Simulation summary

[r²SCAN] SrPd4Si (Pmma): a = 7.870 Å, unit-cell parameter b = 3.840 Å, c-axis lattice parameter = 7.152 Å